B4 ZnO, N substitutional on O, neutral, 1 unpaired electron, 1e20 defects/cm³; HSE06 (partly with r²SCAN force constants) + T-matrix and Boltzmann transport (remark: the same calculation in r2SCAN missed its lab check; leaves out scattering by the defect's spin or reorientation; the change in the bonds probably reaches beyond the atoms calculated); in-plane (⊥ c) lattice thermal conductivity at 300 K 36.0 W/mK; lattice contribution to the thermal conductivity in the c direction at 300 K 38.4 W/mK
sapphire (Al2O3), C substitutional on O, neutral, 2 unpaired electrons, 1e20 defects/cm³; PBEsol (partly with r²SCAN force constants) + T-matrix and Boltzmann transport (remark: the same calculation in r2SCAN missed its lab check; leaves out scattering by the defect's spin or reorientation); in-plane (⊥ c) lattice thermal conductivity at 300 K 33.9 W/mK; lattice contribution to the thermal conductivity in the c direction at 300 K 34.4 W/mK
4H-SiC, La substitutional on Si, 4H polytype, quasi-cubic (k) Si site, neutral, 1 unpaired electron, 1e20 defects/cm³, averaged over directions; r²SCAN + T-matrix and Boltzmann transport (remark: this method missed its lab check; leaves out scattering by the defect's spin or reorientation); phonon thermal conductivity at 300 K with mean free paths limited to 20 nm by boundary scattering 24.5 W/mK; phonon thermal conductivity at 300 K with mean free paths limited to 100 nm by boundary scattering 51.0 W/mK; phonon thermal conductivity at 300 K with mean free paths limited to 1000 nm by boundary scattering 76.9 W/mK
c-In2O3, Pb substitutional on In, C2-symmetric In site, charge +1, no free-carrier scattering, 1e20 defects/cm³; PBEsol (partly with r²SCAN force constants) + T-matrix and Boltzmann transport (remark: the same calculation in r2SCAN missed its lab check on dopants that give free carriers); LTC at 300 K with the defect modelled solely by its mass difference ΔM 11.7 W/mK
zinc-blende InAs [F-43m], interstitial Al, charge +3, no free-carrier scattering, 1e20 defects/cm³; PBEsol (partly with r²SCAN force constants) + T-matrix and Boltzmann transport (remark: the same calculation in r2SCAN missed its lab check on dopants that give free carriers; the defect's scattering is probably a little low; the host's gap nearly or wholly closes in this functional); phonon thermal conductivity at 300 K with mean free paths limited to 20 nm by boundary scattering 2.16 W/mK; phonon thermal conductivity at 300 K with mean free paths limited to 100 nm by boundary scattering 3.86 W/mK; phonon thermal conductivity at 300 K with mean free paths limited to 1000 nm by boundary scattering 7.18 W/mK
beta-Ga2O3 [C2/m], Mo on Ga's site, tetrahedral Ga site, charge +1, 2 unpaired electrons, no free-carrier scattering, 1e20 defects/cm³, averaged over directions; HSE06 (partly with r²SCAN force constants) + T-matrix and Boltzmann transport (remark: the same calculation in r2SCAN missed its lab check on dopants that give free carriers; leaves out scattering by the defect's spin or reorientation); LTC at 300 K with the defect modelled solely by its mass difference ΔM 16.0 W/mK
wurtzite AlN [P63mc], Pt on Al's site, charge +1, 2 unpaired electrons, no free-carrier scattering, averaged over directions; r²SCAN + T-matrix and Boltzmann transport (remark: this method missed its lab check on dopants that give free carriers; the defect's scattering is probably a little low; leaves out scattering by the defect's spin or reorientation); κ_ph (T = 300 K, n_def = 1 × 10¹⁷ cm⁻³) 340 W/mK; phonon heat conductivity for 1 × 10¹⁸ defects per cubic centimetre at 300 K 321 W/mK; κ_L at 300 K with 1 × 10¹⁹ defects/cm³ 250 W/mK; lattice thermal conductivity κ_L (300 K, 1e20 defects/cm³) 107 W/mK; phononic thermal conductivity at 300 K with 1 × 10²¹ defects per cubic centimetre 24.2 W/mK
wurtzite GaN [P6_3mc], Li substitutional on Ga, neutral, 2 unpaired electrons, 1e20 defects/cm³, averaged over directions; HSE06 (partly with r²SCAN force constants) + T-matrix and Boltzmann transport (remark: the same calculation in r2SCAN missed its lab check; leaves out scattering by the defect's spin or reorientation; the change in the bonds probably reaches beyond the atoms calculated; from a small supercell, whose images affect the defect strongly; rough, as its distortion may be an artifact of one k-point); phonon thermal conductivity at 300 K with mean free paths limited to 20 nm by boundary scattering 15.0 W/mK; phonon thermal conductivity at 300 K with mean free paths limited to 100 nm by boundary scattering 28.8 W/mK; phonon thermal conductivity at 300 K with mean free paths limited to 1000 nm by boundary scattering 49.7 W/mK
beta-Si3N4, Na interstitial, charge +1, no free-carrier scattering, 1e20 defects/cm³; PBEsol (partly with r²SCAN force constants) + T-matrix and Boltzmann transport (remark: the same calculation in r2SCAN missed its lab check on dopants that give free carriers; the defect's scattering is probably a little low; this method makes the pure crystal's conductivity far too high; rough, as an atom is too loosely held to be harmonic); in-plane (⊥ c) lattice thermal conductivity at 300 K 84.7 W/mK; lattice contribution to the thermal conductivity in the c direction at 300 K 197 W/mK
ZnInGaO4 [R3m], Ag on Ga's site, ordered model, neutral, 1e20 defects/cm³; r²SCAN + T-matrix and Boltzmann transport (remark: this method missed its lab check; the real, disordered material conducts heat much less well); in-plane (⊥ c) lattice thermal conductivity at 300 K 20.9 W/mK; lattice contribution to the thermal conductivity in the c direction at 300 K 15.3 W/mK